MACE-MPA-0+D3(BJ) (machine-learned potential) run on Ca₃GeO (Imma), (001) biaxial strain, ε∥ = +2.25%, ε⊥ = 0 finished: strain energy Es = 9.470 meV atom⁻¹, ⟨σ∥⟩ (tension positive) = 3.081 GPa
DFT-LDA run on CdI2-type nickel dioxide, -0.8% [11̄00] uniaxial strain (remark: doubtful: it relaxed to a cell whose proportions differ from the given one's by over 8%) finished: strain energy Es = 0.652 meV atom⁻¹, axial stress under uniaxial loading (tensile positive) = -2.793 GPa
DFT-LDA run on Si₄C₃Ge (I4̄2m), uniaxial strain ∥ [001]: +1.6%, transverse dimensions constant finished: strain energy Es = 2.368 meV atom⁻¹, axial stress under uniaxial loading (tensile positive) = 4.509 GPa
r2SCAN meta-GGA run on KGaSe2 (C2/c), +0.8% biaxial strain in the (001) plane finished: strain energy Es = 0.314 meV atom⁻¹, ⟨σ∥⟩ (tension positive) = 0.201 GPa
MACE-MPA-0 (machine-learned potential) run on β-tin, biaxial ε∥ = -0.8%, (100) plane finished: strain energy Es = 0.812 meV atom⁻¹, ⟨σ∥⟩ (tension positive) = -0.588 GPa
r2SCAN meta-GGA run on CsAgPo (P4/nmm), +1% biaxial strain in the (001) plane finished: strain energy Es = 0.601 meV atom⁻¹, ⟨σ∥⟩ (tension positive) = 0.272 GPa
PET-MAD-S 1.6 (machine-learned potential) run on ZrIn3 (I4/mmm), +2.4% biaxial strain in the (001) plane, other dimensions held finished: strain energy Es = 14.85 meV atom⁻¹, ⟨σ∥⟩ (tension positive) = 4.261 GPa
MACE-MPA-0 (machine-learned potential) run on ordered CuIn₀.₅Ga₀.₅Te₂ (I4̄), biaxial ε∥ = +1.5%, (110) plane finished: strain energy Es = 3.552 meV atom⁻¹, ⟨σ∥⟩ (tension positive) = 1.257 GPa
vdW-DF-cx run on CuInSiS₄ (I4̄), biaxial ε∥ = -0.5%, (001) plane finished: strain energy Es = 0.130 meV atom⁻¹, ⟨σ∥⟩ (tension positive) = -0.196 GPa
rigid-ion Morse (force field) run on LiNbO3-type ZnTiO3 (R3c), -3% uniaxial strain along [0001] finished: strain energy Es = 8.527 meV atom⁻¹, axial stress under uniaxial loading (tensile positive) = -8.930 GPa
DFT (PBEsol) run on ilmenite-type ZnSiO3 (R-3), -2.25% uniaxial strain along [1-100] finished: strain energy Es = 4.814 meV atom⁻¹, axial stress under uniaxial loading (tensile positive) = -7.469 GPa
EAM (force field) run on AgCu₅ (P4/mmm), -1.5% [110] uniaxial strain finished: strain energy Es = 0.723 meV atom⁻¹, axial stress under uniaxial loading (tensile positive) = -1.178 GPa